Calculated properties

## MgIr₂In (P4/mmm), neutral Ir-on-Mg antisite defect, 32-atom cell
r2SCAN results
average outward displacement of the defect's nearest neighbors: -0.052 angstrom
maximum change in position of a host atom: 0.052 angstrom

## FePtPd₂Ni₄ (Pmmm), neutral Pt-on-Pd antisite defect, 32-atom cell
PBEsol results
average outward displacement of the defect's nearest neighbors: -0.001 angstrom
maximum change in position of a host atom: 0.013 angstrom